DFT results

[DFT-LDA] Fe3GaZn2 [P6/mmm], on the lattice of Fe3GaSn2: density of states within about 0.4 eV of the Fermi level = 1.149 states/eV per atom, largest spin moment on one atom = 2.262 μB
[r2SCAN meta-GGA] Ba3SrGa4Si4 [P-6m2]: density of states within about 0.4 eV of the Fermi level = 0.400 states/eV per atom, highest zone-centre vibration of the computed cell = 355.3 cm⁻¹, energy of mixing from SrGaSi and BaGaSi in the P-6m2 structure = 7.585 meV/atom
[HSE06 hybrid DFT] MgCuAl intermetallic [Imma]: density of states within about 0.4 eV of the Fermi level = 0.218 states/eV per atom
[DFT (PBEsol)] Sc4HfTiIr6 [C2/m], -0.5% biaxial strain in the (100) plane: density of states within about 0.4 eV of the Fermi level = 0.500 states/eV per atom, energy relative to the unstrained cell = 0.908 meV/atom, mean in-plane stress, positive in tension = -1.652 GPa
[r2SCAN meta-GGA] TiVC2 (titanium vanadium carbide) [P4/mmm]: density of states within about 0.4 eV of the Fermi level = 0.409 states/eV per atom, shear modulus (Hill average) = 212.9 GPa, Young's modulus (Hill average) = 512.5 GPa, highest zone-centre vibration of the computed cell = 688.8 cm⁻¹, energy of mixing from TiC and VC in the Fm-3m structure = 17.11 meV/atom, Poisson's ratio (Hill average) = 0.204
[r2SCAN meta-GGA] YSc2InP (yttrium scandium indium phosphide) [P4/mmm]: density of states within about 0.4 eV of the Fermi level = 0.462 states/eV per atom, highest zone-centre vibration of the computed cell = 487.1 cm⁻¹
[DFT (PBEsol)] Sc2HfCo3 intermetallic [P4/mmm]: density of states within about 0.4 eV of the Fermi level = 0.600 states/eV per atom, spin polarisation near the Fermi level = 15.38 %, highest zone-centre vibration of the computed cell = 299.6 cm⁻¹, largest spin moment on one atom = 0.581 μB
[r²SCAN+SOC] Ni4Sn5Ge3 (nickel tin germanide) [P-43m], uniaxially strained by +1.6% along [001] (remark: doubtful): density of states within about 0.4 eV of the Fermi level = 0.346 states/eV per atom
[HSE06 hybrid DFT] CrRh4CuGa2 [P4/mmm], at 5 GPa: density of states within about 0.4 eV of the Fermi level = 0.260 states/eV per atom, largest spin moment on one atom = 2.985 μB
[OFR2] Pd5In intermetallic [P2/m]: density of states within about 0.4 eV of the Fermi level = 0.864 states/eV per atom
[HSE06 hybrid DFT] HfTa2Nb3C6 (hafnium tantalum niobium carbide) [P4/mmm]: density of states within about 0.4 eV of the Fermi level = 0.277 states/eV per atom
[DFT (PBEsol)] AlPt intermetallic [Pmma]: density of states within about 0.4 eV of the Fermi level = 0.315 states/eV per atom, highest zone-centre vibration of the computed cell = 301.4 cm⁻¹
[HSE06 hybrid DFT] NbTiSi (niobium titanium silicide) [I4/mmm]: density of states within about 0.4 eV of the Fermi level = 0.460 states/eV per atom
[r2SCAN meta-GGA] YScP [I4/mmm]: density of states within about 0.4 eV of the Fermi level = 1.020 states/eV per atom
[DFT-LDA] V2CrS6 (vanadium chromium sulfide) [P-31m]: density of states within about 0.4 eV of the Fermi level = 0.704 states/eV per atom, spin polarisation near the Fermi level = -5.64 %, largest spin moment on one atom = 1.855 μB
[r2SCAN meta-GGA] Co2AlSi (cobalt aluminum silicide) [Immm]: density of states within about 0.4 eV of the Fermi level = 0.265 states/eV per atom, spin polarisation near the Fermi level = 55.64 %, largest spin moment on one atom = 0.729 μB
[HSE06 hybrid DFT] Ni3PdZn4As4 (nickel palladium zinc arsenide) [P-43m]: density of states within about 0.4 eV of the Fermi level = 0.287 states/eV per atom, highest zone-centre vibration of the computed cell = 230.9 cm⁻¹, energy of mixing from NiZnAs and PdZnAs in the F-43m structure = -1.294 meV/atom
[DFT (PBEsol)] Pd4Ag intermetallic [C2/m] (remark: doubtful: it relaxed to a cell whose proportions differ from the given one's by over 8%): density of states within about 0.4 eV of the Fermi level = 1.442 states/eV per atom
[DFT-LDA] Hf2MnNi intermetallic [Immm]: density of states within about 0.4 eV of the Fermi level = 0.801 states/eV per atom
[HSEsol] AlMg2Hg3Y3La3 [Imm2]: density of states within about 0.4 eV of the Fermi level = 0.690 states/eV per atom
[optB86b-vdW] Nb2Ni3RhAl6 intermetallic [I4mm]: density of states within about 0.4 eV of the Fermi level = 0.478 states/eV per atom
[r2SCAN meta-GGA] Ni2CrS4 (nickel chromium sulfide) [I-42m]: density of states within about 0.4 eV of the Fermi level = 0.764 states/eV per atom
[DFT-LDA] In4NSb3 [Pmm2]: density of states within about 0.4 eV of the Fermi level = 0.205 states/eV per atom
[HSE12s] YLaSeS [Cm]: density of states within about 0.4 eV of the Fermi level = 0.360 states/eV per atom
[r²SCAN+SOC] Nb6C2ON3 [Cm], (001)-plane biaxial strain: +2.4%: density of states within about 0.4 eV of the Fermi level = 0.152 states/eV per atom, energy relative to the unstrained cell = 22.11 meV/atom, mean in-plane stress, positive in tension = 12.25 GPa
[AM05+SOC] Hf5FeS6 (hafnium iron sulfide) [P-31m] (remark: not the ground state): density of states within about 0.4 eV of the Fermi level = 0.538 states/eV per atom, largest spin moment on one atom = 2.818 μB, largest orbital moment on one atom, in size = 0.176 μB
[rVV10] Hf2ZrSnSe4S4 [C2/m]: density of states within about 0.4 eV of the Fermi level = 0.228 states/eV per atom, shear modulus (Hill average) = 18.77 GPa, Young's modulus (Hill average) = 47.90 GPa, highest zone-centre vibration of the computed cell = 288.1 cm⁻¹, energy of mixing from Hf2ZrSnSe8 and Hf2ZrSnS8 in the C2/m structure = 9.265 meV/atom, Poisson's ratio (Hill average) = 0.276
[HSE06+D3(BJ)] CdNS3 [R-3]: density of states within about 0.4 eV of the Fermi level = 0.123 states/eV per atom
[r2SCAN meta-GGA] HfW4Se10 [P-3m1]: density of states within about 0.4 eV of the Fermi level = 0.424 states/eV per atom
[SG4] CaMgAu2Sn intermetallic [F222]: density of states within about 0.4 eV of the Fermi level = 0.502 states/eV per atom
[DFT (PBEsol)] V5Ni intermetallic [P-1]: density of states within about 0.4 eV of the Fermi level = 1.093 states/eV per atom, highest zone-centre vibration of the computed cell = 315.2 cm⁻¹
[MS-PBEl] Ti3GaC [Cmcm]: density of states within about 0.4 eV of the Fermi level = 0.631 states/eV per atom